DFT results

Crystal; Case; Functional; Remark; Bader topological charge of Ne [e]; Maximum atomic displacement of the glass [Å]; Energy cost of deforming the glass [eV]
SiO₂ in the amorphous state; one Ne atom, site of lowest insertion energy in one supercell, nearest atom of the unperturbed glass 2.95 Å from its center, tightest contact Ne–O 2.97 Å, thermal motion neglected; r²SCAN+rVV10; a learned potential made the glass; -0.02; 0.01; 0.00
amorphous H₁₂Si₁₀₈ (a-Si:H, 10 at.% H); one Ne atom, saddle point at one simulation cell's bottleneck, 16-membered Si ring, centred 1.38 Å from the closest atom of the pristine glass, closest contact Ne···H 2.00 Å; r²SCAN+rVV10; a learned potential made the glass; -0.06; 0.66; 0.45